{"formula": "C1 N4 Nb4 Si1 Ta4", "sg": "C222", "case": "-1.5% (001) biaxial strain", "xc": "DFT-PBEsol", "maximum first-shell bond length around carbon [Å]": 2.190, "strain along the (001) plane normal [%]": 1.293}